Simulation summary

[r²SCAN+rVV10] Cs4BiSbCl12 in I4_1/amd: Cl c-axis RMS displacement at 298 K = 0.168 Å, rms vibrational amplitude of chlorine in a direction perpendicular to c at 298 K = 0.176 Å
[r2SCAN] Ca2MgP2 in Cmc21: rms vibrational amplitude of Ca in the a direction at 298 K = 0.097 Å, b-axis RMS displacement of Ca at 298 K = 0.105 Å, Ca c-axis RMS displacement at 298 K = 0.106 Å, rms vibrational amplitude of Mg in the a direction at 298 K = 0.086 Å, b-axis RMS displacement of Mg at 298 K = 0.095 Å, Mg c-axis RMS displacement at 298 K = 0.103 Å
[r²SCAN+U] CaCoSi4O10 in Ccce: rms vibrational amplitude of Si in the a direction at 298 K = 0.076 Å, b-axis RMS displacement of Si at 298 K = 0.075 Å, Si c-axis RMS displacement at 298 K = 0.088 Å, rms vibrational amplitude of O in the a direction at 298 K = 0.123 Å, b-axis RMS displacement of O at 298 K = 0.121 Å, O c-axis RMS displacement at 298 K = 0.134 Å
[r2SCAN] Cu2ZnSiSe3S in Cm: rms vibrational amplitude of Si in the a direction at 298 K = 0.091 Å, b-axis RMS displacement of Si at 298 K = 0.087 Å, Si c-axis RMS displacement at 298 K = 0.088 Å, rms vibrational amplitude of Se in the a direction at 298 K = 0.099 Å, b-axis RMS displacement of Se at 298 K = 0.092 Å, Se c-axis RMS displacement at 298 K = 0.096 Å
[r²SCAN+rVV10] PbHfS3 in Pnma: rms vibrational amplitude of Pb in the a direction at 298 K = 0.134 Å, b-axis RMS displacement of Pb at 298 K = 0.112 Å, Pb c-axis RMS displacement at 298 K = 0.160 Å, rms vibrational amplitude of Hf in the a direction at 298 K = 0.104 Å, b-axis RMS displacement of Hf at 298 K = 0.082 Å, Hf c-axis RMS displacement at 298 K = 0.101 Å
[r²SCAN+rVV10] Ca3In2As4 in Pnnm: rms vibrational amplitude of As in the a direction at 298 K = 0.107 Å, b-axis RMS displacement of As at 298 K = 0.091 Å, As c-axis RMS displacement at 298 K = 0.086 Å
[r²SCAN+rVV10] InCrSe3 in Pnma: rms vibrational amplitude of Se in the a direction at 298 K = 0.118 Å, b-axis RMS displacement of Se at 298 K = 0.105 Å, Se c-axis RMS displacement at 298 K = 0.118 Å
[r²SCAN+U] K2NiF4-type Sr2VO4: Sr c-axis RMS displacement at 298 K = 0.066 Å, rms vibrational amplitude of strontium in a direction perpendicular to c at 298 K = 0.083 Å, V c-axis RMS displacement at 298 K = 0.070 Å, rms vibrational amplitude of vanadium in a direction perpendicular to c at 298 K = 0.056 Å, O c-axis RMS displacement at 298 K = 0.081 Å, rms vibrational amplitude of oxygen in a direction perpendicular to c at 298 K = 0.089 Å
[r2SCAN] Cu3Mo2O8(OH)2 in P-1: rms vibrational amplitude of O in the a direction at 298 K = 0.119 Å, b-axis RMS displacement of O at 298 K = 0.120 Å, O c-axis RMS displacement at 298 K = 0.116 Å, rms vibrational amplitude of H in the a direction at 298 K = 0.137 Å, b-axis RMS displacement of H at 298 K = 0.186 Å, H c-axis RMS displacement at 298 K = 0.151 Å
[r2SCAN] Sc2In in P6_3/mmc: Sc c-axis RMS displacement at 298 K = 0.106 Å, rms vibrational amplitude of scandium in a direction perpendicular to c at 298 K = 0.098 Å, In c-axis RMS displacement at 298 K = 0.095 Å, rms vibrational amplitude of indium in a direction perpendicular to c at 298 K = 0.088 Å
[r2SCAN] K2Pt(CN)6 in P-31m: K c-axis RMS displacement at 298 K = 0.209 Å, rms vibrational amplitude of potassium in a direction perpendicular to c at 298 K = 0.181 Å, Pt c-axis RMS displacement at 298 K = 0.139 Å, rms vibrational amplitude of platinum in a direction perpendicular to c at 298 K = 0.158 Å, C c-axis RMS displacement at 298 K = 0.178 Å, rms vibrational amplitude of carbon in a direction perpendicular to c at 298 K = 0.184 Å
[r2SCAN] Zn2SnSiAs4 in I-42m: As c-axis RMS displacement at 298 K = 0.087 Å, rms vibrational amplitude of arsenic in a direction perpendicular to c at 298 K = 0.090 Å
[r2SCAN] MgGeP2 in P-4m2: Mg c-axis RMS displacement at 298 K = 0.097 Å, rms vibrational amplitude of magnesium in a direction perpendicular to c at 298 K = 0.107 Å, Ge c-axis RMS displacement at 298 K = 0.089 Å, rms vibrational amplitude of germanium in a direction perpendicular to c at 298 K = 0.087 Å, P c-axis RMS displacement at 298 K = 0.087 Å, rms vibrational amplitude of phosphorus in a direction perpendicular to c at 298 K = 0.094 Å
[r2SCAN] KNaLaTaO5 in P4/nmm: K c-axis RMS displacement at 298 K = 0.207 Å, rms vibrational amplitude of potassium in a direction perpendicular to c at 298 K = 0.133 Å, Na c-axis RMS displacement at 298 K = 0.093 Å, rms vibrational amplitude of sodium in a direction perpendicular to c at 298 K = 0.098 Å, La c-axis RMS displacement at 298 K = 0.085 Å, rms vibrational amplitude of lanthanum in a direction perpendicular to c at 298 K = 0.069 Å
[r²SCAN+U] Ag2CuFeO4 in P2/m: rms vibrational amplitude of Ag in the a direction at 298 K = 0.100 Å, b-axis RMS displacement of Ag at 298 K = 0.101 Å, Ag c-axis RMS displacement at 298 K = 0.076 Å, rms vibrational amplitude of Cu in the a direction at 298 K = 0.066 Å, b-axis RMS displacement of Cu at 298 K = 0.069 Å, Cu c-axis RMS displacement at 298 K = 0.073 Å
[r²SCAN+U] CoP2O6 in C2/c: rms vibrational amplitude of O in the a direction at 298 K = 0.086 Å, b-axis RMS displacement of O at 298 K = 0.102 Å, O c-axis RMS displacement at 298 K = 0.091 Å